compound; symmetry; method; mean electron mass [electron masses]
HgN2; C2/m; PBEsol; 0.15
Rb2GeF2Cl4; C2/m; PBEsol; 0.75
Al3As2Sb; P3m1; r2SCAN; 0.33
LuSc3N2O3; Cm, no. 8; PBEsol; 1.22